Relaxed structures from a DFT study of interstitial Ti at the perfect 60° dislocation in Si (Fd-3m)

They can include metastable forms and reference structures, such as a clean host or a free molecule. Learned potentials proposed many of the starting structures, and made any amorphous part.

The defect in the dipole's cell (Si576Ti, charge +2, net moment 1.5 μB), relaxed in r2SCAN:
577
Lattice="18.2425 -18.9558 -1.0481 21.6862 18.9558 0.6063 0 0 15.3992" pbc="T T T"
Si 23.823 -0.406 -0.183
Si 25.964 0.438 -0.195
Si 17.625 -2.758 -0.064
Si 19.82 -16.194 0.004
Si 22.107 -15.399 0.019
Si 20.047 -6.72 0.049
Si 22.259 -5.926 0.048
Si 15.473 -3.594 0.003
Si 22.102 -3.56 -0.035
Si 24.312 -2.743 -0.015
Si 15.488 -15.427 0.061
Si 15.642 -13.077 0.133
Si 22.274 -13.03 0.07
Si 24.548 -12.27 0.111
Si 17.846 -12.245 0.086
Si 17.891 -9.885 0.105
Si 24.593 -9.875 0.108
Si 20.102 -9.083 0.081
Si 13.498 -6.829 0.143
Si 26.839 -6.653 0.122
Si 15.64 -5.946 0.084
Si 29.089 -3.314 0.139
Si 11.296 -3.173 0.141
Si 13.541 -9.147 0.172
Si 26.849 -9.078 0.167
Si 29.092 -5.767 0.185
Si 11.344 -9.886 0.338
Si 10.891 -0.925 0.33
Si 31.529 -2.648 0.352
Si 9.126 -6.138 0.483
Si 38.807 -0.424 0.52
Si 32.228 -0.342 0.459
Si 34.492 0.401 0.548
Si 6.911 -6.781 0.607
Si 9.142 -3.853 0.593
Si 34.959 2.733 0.71
Si 4.989 -2.743 0.757
Si 30.805 3.831 0.889
Si 33.031 6.761 0.872
Si 5.434 -0.408 0.97
Si 7.708 0.313 1.039
Si 1.152 0.417 0.975
Si 30.817 6.118 0.998
Si 8.4 2.621 1.134
Si 28.595 9.869 1.144
Si 29.049 0.905 1.153
Si 28.648 3.155 1.33
Si 10.842 3.29 1.342
Si 10.841 5.742 1.296
Si 26.436 6.818 1.335
Si 13.085 9.055 1.315
Si 26.396 9.137 1.307
Si 24.298 13.072 1.348
Si 17.676 5.91 1.434
Si 24.295 5.935 1.396
Si 13.094 6.63 1.36
Si 19.888 6.707 1.432
Si 19.835 9.071 1.401
Si 15.341 9.857 1.373
Si 22.045 9.878 1.376
Si 22.092 12.24 1.396
Si 15.384 12.252 1.37
Si 17.661 13.009 1.412
Si 24.454 15.423 1.421
Si 15.623 2.725 1.496
Si 22.31 2.745 1.544
Si 17.832 3.545 1.517
Si 24.461 3.581 1.477
Si 17.827 15.377 1.464
Si 20.113 16.189 1.472
Si 13.975 -0.453 1.673
Si 20.538 -0.413 1.726
Si 16.115 0.389 1.662
Si 22.717 0.403 1.733
Si 27.185 -0.302 1.752
Si 18.76 -15.395 1.943
Si 18.752 -3.566 1.878
Si 25.54 -3.503 1.942
Si 14.373 -2.803 1.922
Si 20.939 -2.761 1.868
Si 16.527 -16.234 1.967
Si 18.932 -13.034 2.001
Si 21.17 -12.235 1.996
Si 21.22 -9.867 2.006
Si 16.796 -9.093 2.034
Si 23.458 -9.081 2.022
Si 16.736 -6.74 2.01
Si 23.418 -6.701 1.985
Si 18.922 -5.926 1.965
Si 25.652 -5.887 2.022
Si 12.36 -3.904 2.046
Si 27.781 -2.615 1.999
Si 14.579 -12.259 2.064
Si 14.613 -9.922 2.093
Si 27.972 -9.925 2.111
Si 30.225 -6.627 2.135
Si 12.434 -6.186 2.12
Si 32.514 -5.89 2.245
Si 10.24 -9.168 2.302
Si 32.633 -3.505 2.285
Si 34.979 -2.771 2.347
Si 31.169 0.704 2.278
Si 10.23 -6.867 2.366
Si 35.509 -0.443 2.448
Si 8.124 -2.946 2.549
Si 37.772 0.385 2.458
Si 5.862 -5.961 2.553
Si 33.96 3.613 2.649
Si 5.938 -3.635 2.653
Si 10.846 -0.893 2.775
Si 31.76 2.928 2.758
Si 34.062 5.942 2.771
Si 2.189 -0.394 2.903
Si 4.477 0.408 2.938
Si 8.568 -0.665 2.959
Si 4.95 2.746 2.994
Si 29.722 6.82 2.973
Si 29.701 9.124 3.035
Si 7.298 3.466 3.06
Si 7.419 5.857 3.093
Si 27.553 6.049 3.238
Si 9.708 6.597 3.197
Si 11.961 9.896 3.221
Si 25.305 9.939 3.223
Si 12.15 2.626 3.322
Si 14.286 5.875 3.306
Si 16.52 6.689 3.346
Si 23.189 6.727 3.318
Si 16.479 9.07 3.309
Si 23.134 9.083 3.294
Si 18.719 9.855 3.326
Si 18.77 12.225 3.337
Si 25.341 12.265 3.259
Si 21.009 13.03 3.332
Si 25.564 2.793 3.417
Si 14.397 3.493 3.385
Si 21.178 3.556 3.449
Si 27.652 3.724 3.359
Si 21.006 5.914 3.363
Si 21.183 15.393 3.392
Si 23.428 16.224 3.373
Si 12.691 0.308 3.502
Si 18.993 2.746 3.463
Si 17.221 -0.422 3.629
Si 19.387 0.4 3.623
Si 23.923 -0.394 3.68
Si 26.091 0.482 3.677
Si 15.484 -3.598 3.848
Si 22.106 -3.555 3.814
Si 17.633 -2.764 3.792
Si 24.323 -2.742 3.836
Si 19.821 -16.192 3.861
Si 15.473 -15.426 3.899
Si 22.104 -15.392 3.872
Si 22.272 -13.026 3.92
Si 17.845 -12.245 3.933
Si 20.102 -9.082 3.928
Si 20.049 -6.717 3.895
Si 15.64 -5.952 3.938
Si 22.262 -5.922 3.896
Si 11.218 -2.993 3.853
Si 15.637 -13.072 3.968
Si 24.546 -12.266 3.958
Si 17.89 -9.885 3.953
Si 24.592 -9.874 3.956
Si 26.848 -9.079 4.015
Si 13.511 -6.869 4.047
Si 26.835 -6.655 3.969
Si 29.086 -5.771 4.031
Si 29.074 -3.322 3.98
Si 13.545 -9.179 4.05
Si 11.342 -9.908 4.197
Si 31.496 -2.653 4.192
Si 32.057 -0.319 4.219
Si 9.136 -6.095 4.315
Si 34.391 0.412 4.313
Si 6.923 -6.758 4.445
Si 9.135 -3.797 4.414
Si 38.802 -0.426 4.373
Si 34.936 2.729 4.534
Si 5.014 -2.744 4.623
Si 33.022 6.738 4.734
Si 1.131 0.423 4.822
Si 30.82 3.777 4.769
Si 5.537 -0.42 4.859
Si 30.809 6.076 4.863
Si 7.88 0.293 4.976
Si 8.434 2.628 4.993
Si 28.601 9.889 4.981
Si 10.847 5.747 5.15
Si 26.422 6.864 5.121
Si 26.392 9.174 5.124
Si 10.858 3.298 5.199
Si 24.296 5.942 5.238
Si 13.098 6.633 5.211
Si 13.087 9.057 5.166
Si 15.342 9.856 5.227
Si 22.046 9.877 5.227
Si 15.387 12.249 5.227
Si 22.095 12.24 5.248
Si 24.305 13.066 5.21
Si 15.612 2.725 5.343
Si 28.728 2.987 5.31
Si 24.453 3.587 5.327
Si 17.673 5.906 5.284
Si 19.887 6.703 5.285
Si 19.835 9.068 5.252
Si 17.66 13.01 5.266
Si 17.828 15.377 5.315
Si 24.471 15.421 5.284
Si 20.11 16.187 5.329
Si 22.305 2.751 5.386
Si 17.829 3.538 5.367
Si 13.843 -0.499 5.496
Si 16.011 0.377 5.497
Si 22.716 0.408 5.549
Si 20.55 -0.414 5.557
Si 18.757 -3.568 5.731
Si 20.942 -2.76 5.717
Si 27.241 -0.331 5.668
Si 16.508 -16.215 5.819
Si 18.753 -15.389 5.795
Si 21.169 -12.235 5.848
Si 23.414 -6.705 5.835
Si 18.93 -5.927 5.816
Si 12.287 -3.735 5.809
Si 25.535 -3.513 5.795
Si 14.376 -2.807 5.759
Si 18.929 -13.03 5.852
Si 14.601 -12.273 5.919
Si 21.218 -9.867 5.856
Si 16.803 -9.091 5.885
Si 23.456 -9.084 5.872
Si 16.745 -6.736 5.859
Si 12.385 -6.059 5.934
Si 25.649 -5.896 5.874
Si 27.783 -2.65 5.858
Si 14.631 -9.946 5.952
Si 27.972 -9.921 5.96
Si 30.22 -6.625 5.984
Si 10.238 -9.142 6.138
Si 32.505 -5.881 6.094
Si 32.615 -3.487 6.135
Si 10.22 -6.84 6.204
Si 34.961 -2.78 6.196
Si 35.478 -0.45 6.2
Si 31.385 0.634 6.249
Si 37.755 0.404 6.298
Si 5.881 -5.958 6.406
Si 8.186 -2.948 6.421
Si 29.094 0.879 6.361
Si 5.982 -3.628 6.515
Si 34.014 3.602 6.51
Si 31.83 2.915 6.633
Si 34.087 5.933 6.623
Si 2.174 -0.392 6.729
Si 4.441 0.42 6.746
Si 4.957 2.751 6.834
Si 29.706 6.847 6.808
Si 8.769 -0.724 6.916
Si 7.302 3.481 6.899
Si 7.419 5.867 6.937
Si 29.701 9.148 6.876
Si 27.497 6.184 7.047
Si 9.708 6.603 7.045
Si 27.571 3.904 7.112
Si 23.141 9.084 7.145
Si 11.96 9.898 7.07
Si 25.325 9.912 7.084
Si 25.36 12.249 7.116
Si 12.151 2.594 7.18
Si 14.393 3.482 7.237
Si 14.282 5.866 7.158
Si 21.015 5.913 7.214
Si 16.516 6.681 7.196
Si 23.199 6.73 7.168
Si 16.478 9.06 7.159
Si 18.716 9.851 7.175
Si 18.768 12.218 7.186
Si 21.005 13.025 7.182
Si 21.179 15.387 7.242
Si 23.416 16.227 7.216
Si 18.997 2.746 7.313
Si 25.563 2.792 7.254
Si 21.184 3.552 7.302
Si 17.22 -0.417 7.445
Si 12.753 0.282 7.424
Si 23.822 -0.404 7.516
Si 19.399 0.399 7.454
Si 25.962 0.441 7.499
Si 17.625 -2.759 7.636
Si 19.835 -16.193 7.702
Si 22.116 -15.397 7.718
Si 20.049 -6.715 7.748
Si 22.261 -5.922 7.747
Si 15.473 -3.593 7.702
Si 22.103 -3.558 7.664
Si 24.312 -2.741 7.684
Si 15.522 -15.395 7.789
Si 15.654 -13.053 7.835
Si 22.278 -13.029 7.769
Si 24.55 -12.27 7.81
Si 17.857 -12.229 7.789
Si 17.896 -9.874 7.805
Si 24.592 -9.877 7.807
Si 20.107 -9.076 7.781
Si 13.497 -6.827 7.842
Si 26.834 -6.659 7.821
Si 15.64 -5.945 7.782
Si 29.075 -3.331 7.842
Si 11.296 -3.174 7.84
Si 13.54 -9.145 7.868
Si 26.847 -9.082 7.867
Si 29.084 -5.78 7.886
Si 11.341 -9.874 8.036
Si 10.891 -0.926 8.029
Si 31.502 -2.667 8.077
Si 9.126 -6.139 8.178
Si 32.194 -0.372 8.19
Si 38.809 -0.425 8.208
Si 34.559 0.352 8.172
Si 6.911 -6.782 8.303
Si 9.143 -3.855 8.29
Si 35.008 2.77 8.407
Si 4.99 -2.744 8.456
Si 30.795 3.844 8.57
Si 33.017 6.773 8.551
Si 5.435 -0.409 8.668
Si 7.709 0.312 8.737
Si 1.153 0.421 8.669
Si 30.805 6.131 8.699
Si 28.979 0.951 8.785
Si 8.401 2.621 8.832
Si 28.595 9.868 8.837
Si 28.628 3.199 9.029
Si 10.842 3.289 9.041
Si 10.84 5.74 8.995
Si 26.437 6.818 9.031
Si 13.083 9.051 9.014
Si 26.396 9.137 9.006
Si 24.3 13.069 9.048
Si 17.676 5.909 9.133
Si 24.295 5.936 9.094
Si 13.093 6.628 9.059
Si 19.888 6.706 9.131
Si 19.836 9.069 9.1
Si 15.34 9.849 9.073
Si 22.046 9.876 9.075
Si 15.382 12.241 9.07
Si 22.094 12.237 9.095
Si 17.656 13.006 9.111
Si 24.457 15.421 9.121
Si 15.622 2.725 9.195
Si 22.312 2.745 9.243
Si 17.832 3.544 9.216
Si 24.463 3.583 9.174
Si 17.826 15.373 9.161
Si 20.109 16.189 9.177
Si 13.975 -0.454 9.372
Si 20.54 -0.413 9.426
Si 16.115 0.389 9.362
Si 22.719 0.404 9.435
Si 27.174 -0.306 9.454
Si 18.79 -15.381 9.641
Si 18.752 -3.565 9.578
Si 25.536 -3.501 9.642
Si 14.374 -2.803 9.621
Si 20.939 -2.76 9.568
Si 16.572 -16.224 9.668
Si 18.945 -13.022 9.699
Si 21.18 -12.228 9.695
Si 21.224 -9.861 9.705
Si 16.797 -9.091 9.735
Si 23.461 -9.077 9.722
Si 16.735 -6.737 9.709
Si 23.418 -6.698 9.684
Si 18.922 -5.925 9.665
Si 25.652 -5.887 9.722
Si 12.36 -3.904 9.746
Si 27.778 -2.619 9.699
Si 14.585 -12.249 9.767
Si 14.607 -9.911 9.795
Si 27.969 -9.931 9.811
Si 30.215 -6.642 9.835
Si 12.434 -6.186 9.82
Si 32.504 -5.914 9.944
Si 10.235 -9.163 10.002
Si 32.622 -3.538 9.984
Si 34.961 -2.799 10.042
Si 31.003 0.648 10.012
Si 10.228 -6.862 10.065
Si 35.601 -0.505 10.144
Si 8.125 -2.947 10.248
Si 37.812 0.4 10.152
Ti 33.515 1.219 10.182
Si 5.863 -5.962 10.251
Si 33.979 3.706 10.333
Si 5.939 -3.636 10.351
Si 10.845 -0.893 10.474
Si 31.676 2.978 10.491
Si 34.033 6.024 10.485
Si 2.19 -0.394 10.598
Si 4.478 0.408 10.636
Si 8.568 -0.666 10.659
Si 4.955 2.745 10.694
Si 29.711 6.831 10.674
Si 29.695 9.134 10.735
Si 7.3 3.465 10.759
Si 7.419 5.855 10.793
Si 27.546 6.052 10.942
Si 9.707 6.593 10.897
Si 11.957 9.887 10.92
Si 25.307 9.936 10.924
Si 12.149 2.625 11.021
Si 14.285 5.873 11.005
Si 16.52 6.686 11.045
Si 23.19 6.726 11.018
Si 16.48 9.065 11.008
Si 23.135 9.082 10.994
Si 18.719 9.853 11.024
Si 18.769 12.222 11.034
Si 25.343 12.262 10.959
Si 21.009 13.027 11.03
Si 25.56 2.795 11.117
Si 14.397 3.492 11.084
Si 21.179 3.555 11.148
Si 27.646 3.728 11.074
Si 21.006 5.914 11.063
Si 21.186 15.389 11.089
Si 23.429 16.224 11.072
Si 12.691 0.308 11.201
Si 18.994 2.747 11.162
Si 17.221 -0.421 11.329
Si 19.387 0.4 11.322
Si 23.927 -0.392 11.383
Si 26.095 0.487 11.385
Si 15.484 -3.597 11.548
Si 22.106 -3.552 11.514
Si 17.633 -2.763 11.492
Si 24.323 -2.74 11.538
Si 19.833 -16.189 11.56
Si 15.495 -15.395 11.567
Si 22.112 -15.39 11.571
Si 22.276 -13.024 11.62
Si 17.857 -12.232 11.629
Si 20.107 -9.076 11.628
Si 20.051 -6.712 11.595
Si 15.64 -5.951 11.639
Si 22.264 -5.919 11.596
Si 11.218 -2.993 11.554
Si 15.649 -13.051 11.669
Si 24.547 -12.267 11.658
Si 17.895 -9.876 11.653
Si 24.59 -9.876 11.656
Si 26.844 -9.085 11.715
Si 13.511 -6.865 11.749
Si 26.829 -6.664 11.67
Si 29.075 -5.788 11.731
Si 29.06 -3.344 11.676
Si 13.544 -9.175 11.755
Si 11.335 -9.886 11.903
Si 31.465 -2.679 11.865
Si 32.006 -0.362 11.9
Si 9.136 -6.094 12.017
Si 6.921 -6.755 12.146
Si 9.134 -3.796 12.115
Si 38.817 -0.433 12.067
Si 34.537 0.352 12.143
Si 34.978 2.735 12.221
Si 5.014 -2.745 12.322
Si 1.139 0.427 12.517
Si 30.792 3.806 12.513
Si 33.001 6.762 12.466
Si 5.535 -0.421 12.558
Si 30.789 6.104 12.572
Si 7.878 0.291 12.675
Si 8.434 2.627 12.694
Si 28.598 9.892 12.684
Si 26.422 6.86 12.832
Si 26.392 9.171 12.828
Si 10.857 3.296 12.9
Si 10.846 5.745 12.85
Si 24.295 5.942 12.94
Si 13.097 6.63 12.911
Si 13.085 9.052 12.866
Si 15.341 9.848 12.926
Si 22.047 9.876 12.926
Si 15.385 12.237 12.925
Si 22.095 12.238 12.947
Si 24.305 13.065 12.908
Si 15.612 2.725 13.043
Si 28.71 2.97 13.026
Si 24.451 3.586 13.031
Si 17.673 5.906 12.985
Si 19.887 6.703 12.984
Si 19.835 9.068 12.951
Si 17.657 13.002 12.962
Si 17.828 15.368 13.008
Si 24.472 15.421 12.982
Si 20.108 16.184 13.02
Si 22.303 2.751 13.087
Si 17.829 3.538 13.067
Si 13.842 -0.499 13.196
Si 16.011 0.378 13.197
Si 20.55 -0.414 13.257
Si 22.716 0.408 13.251
Si 18.757 -3.568 13.431
Si 20.942 -2.76 13.418
Si 27.252 -0.325 13.377
Si 16.501 -16.217 13.498
Si 18.749 -15.391 13.485
Si 18.929 -13.032 13.549
Si 21.169 -12.235 13.546
Si 23.414 -6.704 13.536
Si 18.93 -5.927 13.516
Si 12.287 -3.734 13.509
Si 25.537 -3.512 13.496
Si 14.376 -2.806 13.459
Si 14.6 -12.272 13.62
Si 21.218 -9.867 13.556
Si 16.803 -9.091 13.585
Si 23.456 -9.084 13.572
Si 16.745 -6.736 13.561
Si 12.385 -6.058 13.637
Si 25.649 -5.895 13.575
Si 27.785 -2.647 13.557
Si 14.631 -9.946 13.655
Si 27.972 -9.922 13.66
Si 30.22 -6.627 13.683
Si 32.506 -5.882 13.786
Si 32.614 -3.49 13.814
Si 10.236 -9.137 13.85
Si 10.219 -6.835 13.908
Si 34.966 -2.791 13.886
Si 31.387 0.63 13.925
Si 37.782 0.396 13.989
Si 5.88 -5.957 14.108
Si 8.186 -2.948 14.122
Si 35.527 -0.474 14.052
Si 29.105 0.87 14.104
Si 5.982 -3.627 14.216
Si 34.015 3.601 14.198
Si 31.832 2.911 14.335
Si 34.086 5.933 14.326
Si 2.172 -0.391 14.429
Si 4.44 0.419 14.446
Si 4.956 2.75 14.537
Si 29.701 6.856 14.526
Si 8.768 -0.723 14.616
Si 7.301 3.481 14.601
Si 7.419 5.867 14.638
Si 29.697 9.155 14.58
Si 9.708 6.602 14.746
Si 27.571 3.887 14.833
Si 27.498 6.171 14.758
Si 23.14 9.084 14.845
Si 11.96 9.897 14.77
Si 25.324 9.913 14.786
Si 25.36 12.251 14.816
Si 12.151 2.594 14.881
Si 14.393 3.482 14.938
Si 14.282 5.866 14.858
Si 21.014 5.913 14.914
Si 16.516 6.682 14.896
Si 23.199 6.73 14.87
Si 16.478 9.061 14.859
Si 18.716 9.851 14.875
Si 18.768 12.219 14.885
Si 21.005 13.025 14.879
Si 21.178 15.387 14.935
Si 23.416 16.228 14.913
Si 18.997 2.746 15.013
Si 25.558 2.787 14.957
Si 21.183 3.553 15.002
Si 17.22 -0.417 15.144
Si 12.753 0.282 15.124
Si 19.398 0.399 15.153
